Computed values

crystal; space group; case; theory; remark; result
ZnPbF6; R-3; (11-20) surface, 13.1 Å film; r²SCAN+rVV10; -; calculated bandgap 2.54 eV
Nb5Te4; I4/m; (110) surface, 7.3 Å film; SOGGA; -; E_vac − EF 3.74 eV
AuAg2Pd4; C2; -; GGA-PBEsol; -; atomic volume 15.4 Å^3/atom
In2Ti2O7; C2/m; S substituting for O (2-fold site), 1 in 21; SevenNet-0+D3(BJ) (machine-learned potential); -; substitution energy 3.14 eV
GeTiTe3; R-3; -; DFT-LDA; -; calculated bandgap 0.00 eV
Ca4NAsTe; Cmcm; S_As, 1 in 4; MACE-MPA-0 (machine-learned potential); -; substitution energy -0.62 eV
CeMg; Pm-3m; Mg_Ce[0], 32-atom cell; GGA-PBEsol; doubtful; "density of states N(E) averaged over approximately EF ± 0.4 eV 4.536 states/eV per atom; electron spin polarization in an energy window around EF 30.11 %; net spin magnetisation per cell 6.162 Bohr magnetons; maximum site-projected spin moment 0.899 Bohr magnetons"
zircon-type HoAsO4(100) slab; -; 10.6 Å film; GGA-PBEsol; doubtful: the cells may be in different spin or electronic states, so their differences needn't come from the stated change; calculated bandgap 0.43 eV
BiPd9Nb2; P4/mmm; V_Nb[0], 24-atom cell; r²SCAN; -; density of states N(E) averaged over approximately EF ± 0.4 eV 0.435 states/eV per atom
VGeSb(100) slab; P4/nmm; 3.6 Å film; HSEsol; doubtful: it includes the strain energy of another functional's geometry; specific surface energy 1.05 J/m^2
BiAgSrSe3(010) slab; P21/m; 8.4 Å film; HISS+SOC; -; CBM depth below vacuum 4.05 eV
β-Al2TiO5; Cmcm; Fe substituting for Al, 1 in 12; GGA-PBEsol; -; "net spin magnetisation per cell 5 Bohr magnetons; maximum site-projected spin moment 3.781 Bohr magnetons"
Au5PdV2; I4/mmm; -; GGA-PBEsol; -; total magnetic moment per atom 0.82 Bohr magnetons per atom
VMoC2; -; film, in (10-10) orientation,, about 10 Å thick, with B for the outermost C; HISS; -; calculated bandgap 0.00 eV
AgCuO2; P63/mmc; neutral Ag vacancy, 32-atom cell, from the pure elements; r²SCAN; -; energy of formation 1.55 eV
In2AlSe3; P1; 2D sheet, 2 layers; r²SCAN+D3(BJ); -; cleavage energy Ecl 0.25 J/m^2
HgAg2GeSe4(100) slab; I-42m; 11.8 Å film; r²SCAN+D3(BJ); -; E_vac − E_VBM 6.10 eV
PuCl3; P63/m; He_i[0], 24-atom cell, Pu-rich; r²SCAN; doubtful: it includes the strain energy of another functional's geometry; energy of formation 0.13 eV
ordered In0.5Ga0.5Se; Pmma; Pb_In, 1 in 8; B1WC; doubtful; "net spin magnetisation per cell 0.500 Bohr magnetons; maximum site-projected spin moment 0.071 Bohr magnetons"
Y5Ru4Ni; P4/mmm; (110) surface, 7.1 Å film; GGA-PBEsol; -; E_vac − EF 3.84 eV
ZnLaAsN; P63mc; V_N[0], 32-atom cell, from the pure elements; r²SCAN+SOC; doubtful: it includes the strain energy of another functional's geometry; energy of formation -1.14 eV
Hg5ZnTe6; P31m; -; MACE-MPA-0+D3(BJ) (machine-learned potential); -; bulk modulus B 40 GPa
Hg2Zn2Se3Te; R3m; neutral Zn vacancy (site 2 of 2), 32-atom cell; GGA-PBEsol; doubtful; "net spin magnetisation per cell 0.212 Bohr magnetons; maximum site-projected spin moment 0.049 Bohr magnetons"
Ga5InSe5S; Cm; -; HISS; -; me* 0.17 m_0